Calculated properties

Within SevenNet-0 (machine-learned potential), HfSc₂Ba₃O₉ (P3̄m1) is found to have a lowest optical phonon at the zone centre (negative if imaginary) of 80.20 cm⁻¹.
Within MACE-MPA-0 (machine-learned potential), MnCrW₂ (Fm3̄m) is found to have a lowest optical phonon at the zone centre (negative if imaginary) of 155.2 cm⁻¹.
Within DFT (LDA), AlPdSr₂ (R3m) is found to have a lowest optical phonon at the zone centre (negative if imaginary) of 70.42 cm⁻¹.
Cu₂Co₃Ti₂ (R3m) was studied in EAM (force field), where its lowest optical phonon at the zone centre (negative if imaginary) equals 50.55 cm⁻¹.
Within rVV10, C10H4Br2N4S4 (P21/c) (at 1 GPa) is found to have a lowest optical phonon at the zone centre (negative if imaginary) of 34.37 cm⁻¹.
HfInS2 (R-3m) was studied in PET-OMat-S (machine-learned potential), where its lowest optical phonon at the zone centre (negative if imaginary) equals 17.18 cm⁻¹.
Within EAM (force field), CuCo₄ (R3̄m) is found to have a lowest optical phonon at the zone centre (negative if imaginary) of 72.48 cm⁻¹.
Within PET-OMAD-S (machine-learned potential), In3PtAu2 (P4/mmm) is found to have a lowest optical phonon at the zone centre (negative if imaginary) of 33.88 cm⁻¹.
Within PET-MAD-S 1.6+D3(BJ) (machine-learned potential), C₃₄H₂₀F₄O₂ (P1̄) (at 6 GPa) is found to have a lowest optical phonon at the zone centre (negative if imaginary) of 77.02 cm⁻¹.
CdSiO₃ (P2₁/c) (-2% uniaxial strain along [010]) was studied in DFT-r2SCAN, where its lowest optical phonon at the zone centre (negative if imaginary) equals 39.73 cm⁻¹.
InAlWS6 (P-31c) was studied in PET-MAD-S 1.6 (machine-learned potential), where its lowest optical phonon at the zone centre (negative if imaginary) equals -29.16 cm⁻¹.
ZnLu₂Si (P4/mmm) was studied in DFT-r2SCAN, where its lowest optical phonon at the zone centre (negative if imaginary) equals 65.98 cm⁻¹.
Within PET-OMat-S (machine-learned potential), GaInPt₄Hf₄Sb₂ (I4̄) is found to have a lowest optical phonon at the zone centre (negative if imaginary) of 90.56 cm⁻¹.
Zn₄Pt₅Mn (P4/mmm) was studied in MACE-MPA-0 (machine-learned potential), where its lowest optical phonon at the zone centre (negative if imaginary) equals 40.97 cm⁻¹.
Within PET-OMAD-S+D3(BJ) (machine-learned potential), SnAu₂S₂Se (Cmc2₁) is found to have a lowest optical phonon at the zone centre (negative if imaginary) of 27.96 cm⁻¹.
Within PET-OMAD-S (machine-learned potential), Al₃Ga₅PSb₇ (Pmm2) is found to have a lowest optical phonon at the zone centre (negative if imaginary) of 41.07 cm⁻¹.